ScLaZnIn (F-43m, cubic) by AM05 => mean density of states in a window of roughly ±0.2 eV centred on EF 0.897 states/eV per atom, mean carrier speed at the Fermi energy 2.728 10⁵ m/s
SnCd3SSe3 (R3m, rhombohedral) by MS0 => mean density of states in a window of roughly ±0.2 eV centred on EF 0.110 states/eV per atom
CaZn3Al (I4mm, tetragonal), lattice fixed to that of SrZn3Al by optPBE-vdW => mean density of states in a window of roughly ±0.2 eV centred on EF 0.467 states/eV per atom
Mo2CuAl (I4/mmm, tetragonal), lattice fixed to that of V2CuAl by SCAN => mean density of states in a window of roughly ±0.2 eV centred on EF 0.445 states/eV per atom, mean carrier speed at the Fermi energy 6.256 10⁵ m/s
CaAuPdGe2 (I-4m2, tetragonal) by r²SCAN => mean density of states in a window of roughly ±0.2 eV centred on EF 0.418 states/eV per atom
Zr4PdAg (Cmmm, orthorhombic) by PBEsol => mean density of states in a window of roughly ±0.2 eV centred on EF 0.561 states/eV per atom, polycrystalline shear modulus in the Voigt-Reuss-Hill approximation 43.59 GPa, Young's modulus (Voigt–Reuss–Hill average) 117.0 GPa, direction-averaged Drude plasma frequency 3.733 eV, orientation-averaged ρλ product 19.25 10⁻¹⁶ Ω m², Poisson's ratio (Voigt–Reuss–Hill average) 0.343
Sn2Ge3Si3 (Cmm2, orthorhombic) by PBEsol => mean density of states in a window of roughly ±0.2 eV centred on EF 0.030 states/eV per atom, polycrystalline shear modulus in the Voigt-Reuss-Hill approximation 42.17 GPa, Young's modulus (Voigt–Reuss–Hill average) 104.5 GPa, Poisson's ratio (Voigt–Reuss–Hill average) 0.240, empirically estimated Vickers hardness 6.368 GPa, longitudinal sound velocity vl (polycrystalline) 5.175 km/s
Pt4GaGe (P4/mmm, tetragonal) by WC => mean density of states in a window of roughly ±0.2 eV centred on EF 0.169 states/eV per atom
YMn2Ga2C (P4/mmm) by PBEsol => mean density of states in a window of roughly ±0.2 eV centred on EF 0.545 states/eV per atom, spin polarization P close to the Fermi level -20.09 %, largest local spin magnetic moment μ_spin 0.884 Bohr magnetons
Ti4WRu3 (P4/mmm, tetragonal) by LDA => mean density of states in a window of roughly ±0.2 eV centred on EF 0.560 states/eV per atom
Ir5RhSi4 (C2/m, monoclinic) by PBEsol => mean density of states in a window of roughly ±0.2 eV centred on EF 0.223 states/eV per atom
TiRh4Al3 (P4/mmm, tetragonal) by r²SCAN => mean density of states in a window of roughly ±0.2 eV centred on EF 0.490 states/eV per atom